Calculated properties

amorphous In-Ga-Zn oxide (In:Ga:Zn = 1:3:2), O atom (of those within 4 Å) whose 1s level changes most at an O vacancy holding one H (charge +1) by LAK ΔSCF on r²SCAN geometries (remark: not checked against measurements; a learned potential made the glass; some sites include a lasting rearrangement of the glass) -> scatter (1σ) of the core-level O 1s binding-energy shift (over 24 sites) 0.51 eV